Calculated properties

HSE06 on r2SCAN geometries gives a Zn atom (neighbours O at 1.89, 1.96, 2.06 and 2.15 Å; nearest metal Zn at 2.69 Å; 4.09 Å from the defect) at interstitial H (charge 0; as H on metal; nearest metals Zn at 1.6 Å, Zn at 1.7 Å, Zn at 2.6 Å, Zn at 2.7 Å and Ga at 3.3 Å) in a-Ga-Zn-O (cation ratio Ga:Zn = 1:5) (remark: a learned potential made the glass; the structure isn't a minimum in HSE06; this form is never the stable one in HSE06) a spin-up minus spin-down s-electron count in the atomic PAW sphere of -0.002 electrons, a spin-up minus spin-down p occupancy of the atom's PAW sphere of -0.001 electrons and an atomic d spin population ρd within the PAW radius of 0.008 electrons.
r2SCAN meta-GGA predicts that an In atom (neighbours O at 2.16, 2.20, 2.34, 2.44 and 2.47 Å; nearest metal Ga at 3.06 Å; 2.06 Å from the defect) with the most spin in its sphere at an O vacancy (charge +1; the missing O was bonded to 1 In and 3 Zn; nearest metals In at 2.1 Å, Zn at 2.1 Å, Zn at 2.4 Å, Zn at 3.0 Å and Zn at 3.1 Å) in amorphous InGaZnO4 of low density (4.75 g/cm³) (remark: a learned potential made the glass; it may ionize in a larger cell; this form is never the stable one in HSE06) has a spin-up minus spin-down s-electron count in the atomic PAW sphere of 0.153 electrons, a spin-up minus spin-down p occupancy of the atom's PAW sphere of 0.048 electrons and an atomic d spin population ρd within the PAW radius of 0.003 electrons.
r2SCAN meta-GGA gives a Zn atom (neighbours O at 1.97, 2.02, 2.03 and 2.05 Å; H at 1.71 Å; nearest metal Zn at 2.79 Å; 1.71 Å from the defect) at interstitial H (charge 0; as H on metal; nearest metals Zn at 1.7 Å, Zn at 2.1 Å, Zn at 2.5 Å, Zn at 2.8 Å and Zn at 3.1 Å) in amorphous In-Zn oxide (In:Zn = 1:3) (remark: a learned potential made the glass; the structure isn't a minimum in HSE06; this form is never the stable one in HSE06) a spin-up minus spin-down s-electron count in the atomic PAW sphere of -0.009 electrons, a spin-up minus spin-down p occupancy of the atom's PAW sphere of 0.001 electrons and an atomic d spin population ρd within the PAW radius of 0.098 electrons.
LAK on r2SCAN geometries gives an In atom (neighbours O at 2.05, 2.11, 2.15, 2.19 and 2.20 Å; nearest metal Ga at 2.81 Å; 2.18 Å from the defect) at an O vacancy (charge +1; the missing O was bonded to 1 In and 2 Ga; nearest metals Ga at 1.7 Å, In at 2.2 Å, Ga at 2.7 Å, In at 3.4 Å and Ga at 3.4 Å) in amorphous oxide with a metal composition of In:Ga:Zn = 1:4:1 (remark: a learned potential made the glass; this form is never the stable one in HSE06) a spin-up minus spin-down s-electron count in the atomic PAW sphere of 0.019 electrons, a spin-up minus spin-down p occupancy of the atom's PAW sphere of 0.016 electrons and an atomic d spin population ρd within the PAW radius of 0.007 electrons.
r2SCAN meta-GGA predicts that an In atom (neighbours O at 2.07, 2.12, 2.13, 2.15 and 2.21 Å; nearest metal Ga at 3.16 Å; 6.45 Å from the defect) at an O vacancy holding one H (charge 0; as H on metal; the missing O was bonded to 1 In, 1 Ga and 1 Zn; nearest metals Ga at 1.8 Å, Zn at 1.9 Å, In at 2.7 Å, Zn at 3.0 Å and Zn at 3.3 Å) in amorphous oxide with a metal composition of In:Ga:Zn = 2:1:2 (remark: a learned potential made the glass; it may ionize in a larger cell; this form is never the stable one in HSE06) has a spin-up minus spin-down s-electron count in the atomic PAW sphere of 0.005 electrons, a spin-up minus spin-down p occupancy of the atom's PAW sphere of 0.004 electrons and an atomic d spin population ρd within the PAW radius of 0.001 electrons.
LAK on r2SCAN geometries predicts that an In atom (neighbours O at 2.07, 2.12, 2.13, 2.13 and 2.32 Å; nearest metal Zn at 3.10 Å; 4.06 Å from the defect) at an O vacancy (charge +1; the missing O was bonded to 2 In and 1 Ga; nearest metals In at 1.9 Å, In at 2.0 Å, Ga at 2.8 Å, In at 3.2 Å and In at 4.0 Å) in amorphous oxide with a metal composition of In:Ga:Zn = 4:1:1 (remark: a learned potential made the glass; it may ionize in a larger cell; this form is never the stable one in HSE06) has a spin-up minus spin-down s-electron count in the atomic PAW sphere of 0.004 electrons, a spin-up minus spin-down p occupancy of the atom's PAW sphere of 0.002 electrons and an atomic d spin population ρd within the PAW radius of 0.001 electrons.
r2SCAN meta-GGA predicts that a Ga atom (neighbours O at 1.80, 1.81 and 1.83 Å; nearest metal In at 2.79 Å; 1.89 Å from the defect) with the most spin in its sphere at an O vacancy (charge +1; the missing O was bonded to 1 In, 1 Ga and 1 Zn; nearest metals Ga at 1.9 Å, In at 2.1 Å, Zn at 2.1 Å, Zn at 3.4 Å and Ga at 3.5 Å) in amorphous oxide with a metal composition of In:Ga:Zn = 1:2:1 (remark: a learned potential made the glass; this form is never the stable one in HSE06) has a spin-up minus spin-down s-electron count in the atomic PAW sphere of 0.045 electrons, a spin-up minus spin-down p occupancy of the atom's PAW sphere of 0.066 electrons and an atomic d spin population ρd within the PAW radius of 0.013 electrons.
r2SCAN meta-GGA predicts that a Zn atom (neighbours O at 1.90, 1.91, 1.99 and 2.06 Å; nearest metal Zn at 2.87 Å; 4.37 Å from the defect) at an O vacancy (charge +1; the missing O was bonded to 1 In and 2 Zn; nearest metals Zn at 1.9 Å, In at 2.0 Å, Zn at 2.9 Å, Zn at 3.3 Å and Zn at 3.4 Å) in amorphous In-Zn oxide (In:Zn = 1:2) (remark: a learned potential made the glass; it may ionize in a larger cell; this form is never the stable one in HSE06) has a spin-up minus spin-down s-electron count in the atomic PAW sphere of 0.003 electrons, a spin-up minus spin-down p occupancy of the atom's PAW sphere of 0.003 electrons and an atomic d spin population ρd within the PAW radius of 0.003 electrons.
LAK on r2SCAN geometries gives an O atom (neighbours Ga at 1.87 Å (which has 3 O), Zn at 1.99 Å (4 O), Zn at 2.07 Å (4 O), In at 2.50 Å (6 O); 1.61 Å from the defect) at an O vacancy (charge +1; the missing O was bonded to 2 Ga and 1 Zn; nearest metals Ga at 1.1 Å, Ga at 2.1 Å, Zn at 2.4 Å, Zn at 3.1 Å and Zn at 3.6 Å) in amorphous oxide with a metal composition of In:Ga:Zn = 1:3:6 (remark: a learned potential made the glass; this form is never the stable one in HSE06) a spin-up minus spin-down s-electron count in the atomic PAW sphere of 0.005 electrons and a spin-up minus spin-down p occupancy of the atom's PAW sphere of 0.086 electrons.
r2SCAN meta-GGA gives an O atom (neighbours Zn at 2.00 Å (which has 3 O), In at 2.11 Å (5 O), Zn at 2.17 Å (5 O), In at 2.31 Å (6 O); 2.94 Å from the defect) at an O vacancy (charge +1; the missing O was bonded to 4 Zn; nearest metals Zn at 1.8 Å, Zn at 1.8 Å, Zn at 1.9 Å, Zn at 2.1 Å and Ga at 3.4 Å) in amorphous In-Ga-Zn oxide (In:Ga:Zn = 5:1:6) (remark: a learned potential made the glass; it may ionize in a larger cell; this form is never the stable one in HSE06) a spin-up minus spin-down s-electron count in the atomic PAW sphere of 0.004 electrons and a spin-up minus spin-down p occupancy of the atom's PAW sphere of 0.036 electrons.
HSE06 on r2SCAN geometries predicts that a Ga atom (neighbours O at 1.89, 1.93, 1.96, 1.96 and 2.00 Å; nearest metal Ga at 2.89 Å; 5.22 Å from the defect) at an O vacancy holding two H (charge +1; as one H on metal and a hydroxyl; the missing O was bonded to 3 Ga; nearest metals Ga at 2.0 Å, Ga at 2.2 Å, Ga at 2.6 Å, Ga at 2.7 Å and Ga at 2.9 Å) in amorphous Ga2O3 (remark: a learned potential made the glass; this form is never the stable one in HSE06) has a spin-up minus spin-down s-electron count in the atomic PAW sphere of 0.004 electrons, a spin-up minus spin-down p occupancy of the atom's PAW sphere of 0.004 electrons and an atomic d spin population ρd within the PAW radius of 0.002 electrons.
LAK on r2SCAN geometries gives a Zn atom (neighbours O at 1.89, 1.94 and 1.98 Å; nearest metal Ga at 2.80 Å; 1.93 Å from the defect) at an O vacancy (charge +1; the missing O was bonded to 2 Ga and 1 Zn; nearest metals Zn at 1.9 Å, Ga at 2.1 Å, Ga at 2.3 Å, Ga at 3.5 Å and Zn at 3.8 Å) in amorphous Ga-Zn oxide (Ga:Zn = 2:1) (remark: a learned potential made the glass; this form is never the stable one in HSE06) a spin-up minus spin-down s-electron count in the atomic PAW sphere of 0.027 electrons, a spin-up minus spin-down p occupancy of the atom's PAW sphere of 0.041 electrons and an atomic d spin population ρd within the PAW radius of 0.019 electrons.
LAK on r2SCAN geometries gives an O atom (neighbours Zn at 1.93 Å (which has 3 O), In at 2.06 Å (5 O), Zn at 2.08 Å (4 O); 2.64 Å from the defect) at an O vacancy (charge +1; the missing O was bonded to 3 In and 1 Zn; nearest metals Zn at 1.8 Å, In at 2.1 Å, In at 2.1 Å, In at 2.9 Å and In at 3.1 Å) in a-In-Zn-O (cation ratio In:Zn = 1:1) (remark: a learned potential made the glass; it may ionize in a larger cell; this form is never the stable one in HSE06) a spin-up minus spin-down s-electron count in the atomic PAW sphere of 0.004 electrons and a spin-up minus spin-down p occupancy of the atom's PAW sphere of 0.072 electrons.
r2SCAN meta-GGA gives an In atom (neighbours O at 2.08, 2.09, 2.14 and 2.31 Å; H at 2.07 Å; nearest metal Ga at 2.95 Å; 1.93 Å from the defect) at an O vacancy holding one H (charge 0; as H on metal; the missing O was bonded to 1 In and 2 Ga; nearest metals Ga at 1.9 Å, In at 1.9 Å, Ga at 2.1 Å, Ga at 3.1 Å and Ga at 3.6 Å) in amorphous oxide with a metal composition of In:Ga:Zn = 2:3:1 (remark: a learned potential made the glass; this form is never the stable one in HSE06) a spin-up minus spin-down s-electron count in the atomic PAW sphere of 0.043 electrons, a spin-up minus spin-down p occupancy of the atom's PAW sphere of 0.026 electrons and an atomic d spin population ρd within the PAW radius of 0.007 electrons.
HSE06 on r2SCAN geometries gives an O atom (neighbours Zn at 1.95 Å (which has 5 O), Zn at 1.98 Å (4 O), In at 2.13 Å (4 O), Zn at 2.13 Å (4 O); 3.34 Å from the defect) at an O vacancy (charge +1; the missing O was bonded to 2 In and 2 Zn; nearest metals Zn at 1.9 Å, In at 2.0 Å, In at 2.5 Å, Zn at 3.0 Å and Ga at 3.4 Å) in amorphous oxide with a metal composition of In:Ga:Zn = 1:1:2 (remark: a learned potential made the glass; this form is never the stable one in HSE06) a spin-up minus spin-down s-electron count in the atomic PAW sphere of 0.006 electrons and a spin-up minus spin-down p occupancy of the atom's PAW sphere of 0.065 electrons.
r2SCAN meta-GGA gives an O atom (neighbours Ga at 1.84 Å (which has 5 O), Zn at 1.93 Å (4 O), Zn at 1.96 Å (4 O); 2.49 Å from the defect) at interstitial H (charge 0; as H on metal; nearest metals Zn at 1.8 Å, Ga at 1.9 Å, Ga at 2.8 Å, Ga at 2.8 Å and Zn at 3.1 Å) in amorphous oxide with a metal composition of In:Ga:Zn = 1:3:2 (remark: a learned potential made the glass; this form is never the stable one in HSE06) a spin-up minus spin-down s-electron count in the atomic PAW sphere of 0.002 electrons and a spin-up minus spin-down p occupancy of the atom's PAW sphere of 0.111 electrons.
r2SCAN meta-GGA predicts that a Ga atom (neighbours O at 1.81, 1.85 and 1.86 Å; H at 1.57 Å; nearest metal Zn at 3.10 Å; 1.57 Å from the defect) at an O vacancy holding two H (charge +1; as two H on metals; the missing O was bonded to 2 Ga and 2 Zn; nearest metals Ga at 2.0 Å, Zn at 2.0 Å, Zn at 2.3 Å, Ga at 2.4 Å and Ga at 3.3 Å) in a-Ga-Zn-O (cation ratio Ga:Zn = 5:1) (remark: a learned potential made the glass; this form is never the stable one in HSE06) has a spin-up minus spin-down s-electron count in the atomic PAW sphere of 0.008 electrons, a spin-up minus spin-down p occupancy of the atom's PAW sphere of 0.016 electrons and an atomic d spin population ρd within the PAW radius of 0.003 electrons.
LAK on r2SCAN geometries predicts that an O atom (neighbours Ga at 1.88 Å (which has 5 O), Zn at 1.98 Å (4 O), In at 2.22 Å (4 O), In at 2.49 Å (6 O); 3.49 Å from the defect) at an O vacancy (charge +1; the missing O was bonded to 4 In; nearest metals In at 2.2 Å, In at 2.2 Å, In at 2.3 Å, In at 2.3 Å and Ga at 3.8 Å) in amorphous oxide with a metal composition of In:Ga:Zn = 3:1:1 (remark: a learned potential made the glass; it may ionize in a larger cell; this form is never the stable one in HSE06) has a spin-up minus spin-down s-electron count in the atomic PAW sphere of 0.004 electrons and a spin-up minus spin-down p occupancy of the atom's PAW sphere of 0.040 electrons.
LAK on r2SCAN geometries gives an In atom (neighbours O at 2.12, 2.17, 2.18, 2.22, 2.29 and 2.56 Å; nearest metal Zn at 3.09 Å; 3.07 Å from the defect) at interstitial H (charge 0; as H on metal; nearest metals In at 2.4 Å, Zn at 2.7 Å, Zn at 2.8 Å, Zn at 3.0 Å and In at 3.1 Å) in amorphous oxide with a metal composition of In:Ga:Zn = 3:1:2 (remark: a learned potential made the glass; the structure isn't a minimum in HSE06; this form is never the stable one in HSE06) a spin-up minus spin-down s-electron count in the atomic PAW sphere of -0.001 electrons, a spin-up minus spin-down p occupancy of the atom's PAW sphere of -0.001 electrons and an atomic d spin population ρd within the PAW radius of 0.000 electrons.
HSE06 on r2SCAN geometries predicts that a Zn atom (neighbours O at 1.97, 1.98, 1.98 and 2.01 Å; H at 1.72 Å; nearest metal Zn at 2.80 Å; 1.72 Å from the defect) at interstitial H (charge 0; as H on metal; nearest metals Zn at 1.7 Å, In at 2.3 Å, Zn at 2.4 Å, Zn at 2.6 Å and In at 3.2 Å) in a-In-Zn-O (cation ratio In:Zn = 2:1) (remark: a learned potential made the glass; the structure isn't a minimum in HSE06; this form is never the stable one in HSE06) has a spin-up minus spin-down s-electron count in the atomic PAW sphere of -0.014 electrons, a spin-up minus spin-down p occupancy of the atom's PAW sphere of -0.007 electrons and an atomic d spin population ρd within the PAW radius of 0.090 electrons.
HSE06 on r2SCAN geometries gives an In atom (neighbours O at 2.13, 2.19, 2.20, 2.23 and 2.32 Å; nearest metal In at 3.06 Å; 1.85 Å from the defect) with the most spin in its sphere at an O vacancy (charge +1; the missing O was bonded to 3 In; nearest metals In at 1.9 Å, In at 2.0 Å, In at 2.1 Å, In at 3.5 Å and In at 3.8 Å) in a-In-Zn-O (cation ratio In:Zn = 5:1) (remark: a learned potential made the glass; it may ionize in a larger cell; this form is never the stable one in HSE06) a spin-up minus spin-down s-electron count in the atomic PAW sphere of 0.051 electrons, a spin-up minus spin-down p occupancy of the atom's PAW sphere of 0.032 electrons and an atomic d spin population ρd within the PAW radius of 0.008 electrons.
LAK on r2SCAN geometries gives a Zn atom (neighbours O at 1.93, 1.93, 2.02 and 2.06 Å; nearest metal Ga at 2.85 Å; 5.6 Å from the defect) at an O vacancy (charge +1; the missing O was bonded to 1 Ga and 3 Zn; nearest metals Ga at 1.6 Å, Zn at 2.3 Å, Zn at 2.4 Å, Zn at 2.5 Å and Ga at 3.5 Å) in amorphous Ga-Zn oxide (Ga:Zn = 1:2) (remark: a learned potential made the glass; this form is never the stable one in HSE06) a spin-up minus spin-down s-electron count in the atomic PAW sphere of 0.002 electrons, a spin-up minus spin-down p occupancy of the atom's PAW sphere of 0.002 electrons and an atomic d spin population ρd within the PAW radius of 0.001 electrons.